Simulation summary

crystal & symmetry & case & functional & remark & volume [Å³ per atom] \\
\hline
hexagonal AgMnO$_2$ & No. 194 & - & DFT (PBE) & not the ground state & 12.7 \\
rhombohedral SbSiSr & No. 146 & at p = 0.5 GPa & DFT (PBEsol) & - & 28.7 \\